Simulation summary

When CCeMo₂Si₂ in P4/mmm is calculated with r2SCAN meta-GGA, the V/N is 16 A^3/atom.
When 1T-NbTe2 in P-3m1 (no spin) is calculated with r2SCAN+rVV10, the formation energy is -0.5 eV atom⁻¹.
When GeO₄Si in Cmcm is calculated with HSE06 hybrid DFT, the formation energy is -2.1 eV atom⁻¹.
When interstitial Zn in vysotskite (PdS) in P42/m is calculated with the study of a defect (r2SCAN, against HSE06's band edges), the E_form (mid-gap Fermi level, growth conditions favoring the defect) is 0.66 eV and the formation energy of the interstitial with the Fermi level at midgap, referenced to the pure element is -0.50 eV.